Computed values

CaPtPdGe₂ (No. 119), keeping the CaCoPdGe₂ lattice / GGA-PBEsol / density of states within about 0.2 eV of the Fermi energy 0.557 states/eV per atom
Fe₃Zn (No. 166) / r2SCAN meta-GGA / density of states within about 0.2 eV of the Fermi energy 0.744 states/eV per atom / avg. Fermi velocity vF 3.129 10⁵ m/s / spin polarization near the Fermi level -59.74 % / maximum local spin moment 2.588 Bohr magnetons
Cr3Si-type triniobium aluminide, under uniaxial strain of -1.5% in the [001] direction / rVV10 / density of states within about 0.2 eV of the Fermi energy 1.473 states/eV per atom
PdNi₂Ag₂In (No. 156) / GGA-PBEsol / density of states within about 0.2 eV of the Fermi energy 0.603 states/eV per atom